Simulation summary

SrYSn6 in P4/mmm (wavelength: 633, thickness: 10) was studied in PBE, for the best-conducting or the mean polarisation, where its lowest plasmon energy for the most conductive or the average polarisation equals 12.95 eV.
Within r²SCAN, La2AlO3N in I4mm is found to have a density ρ of 6.71 g/cc, an energy relative to competing phases of 48 meV/atom and an E_coh per atom of 6.59 eV per atom.
Within r²SCAN, LaYAu2 in Amm2 is found to have a magnetic moment of 0.00 μ_B/atom.
K4MgI6 in Im-3m was studied in r2SCAN+rVV10, where its magnetic moment equals 0.00 μ_B/atom.